Calculated properties

A (001) slab of Mg1 S2 Zn1 [Pnma] (6.9 Å thick film) was studied in DFT (PBEsol), where its surface energy σ equals 0.37 J m-2.
A (010) slab of Hf1 Pd6 Zn5 [Cmmm] (18.1 Å thick film) was studied in r²SCAN+SOC (remark: doubtful: it includes the strain energy of another functional's geometry), where its surface energy σ equals 1.53 J m-2.
Within LDA+U, the (110) surface of LiMnF4 [P21/c] (8.5 Å film) (remark: doubtful: it includes the strain energy of another functional's geometry) is found to have a surface energy σ of 0.98 J m-2.
A (100) slab of Pt1 Se4 Y5 [I4/mmm] (6.0 Å thick film) was studied in DFT (PBEsol), where its surface energy σ equals 1.12 J m-2.